Computed values

Si: silicon with 2 B added and 3 Si removed, in charge state −1, structure 00a8cc by PBEsol → energy relative to the starting structure -0.45 eV
Na3YBr6 (C2/m), element: Na, temperature: 600, vacancies: 2 by PET-MAD corrected by r2SCAN+rVV10, by classical dynamics → log₁₀ D<sub>tr</sub> of Na (or upper bound) at 600 K for a vacancy fraction of 2% on its sublattice (classical MD, DFT-corrected potential) -5.67 cm²/s, logarithm of the sodium ion conductivity (or its upper limit) at 600 K with 2% vacancies on the sodium sublattice -1.07 log₁₀ of S/cm, Arrhenius activation energy of sodium diffusivity with 2% of sodium sites unoccupied from MD simulations using a DFT-corrected machine-learning potential 0.41 eV
Ba<sub>2</sub>NiCu<sub>2</sub>N<sub>2</sub> (Cmce, #64) by DFT (r2SCAN) → ΔH<sub>f</sub> -0.35 eV per atom
MnNi<sub>4</sub>As<sub>2</sub> (P-42<sub>1</sub>m, #113) by DFT (r2SCAN) → ΔH<sub>f</sub> -0.24 eV per atom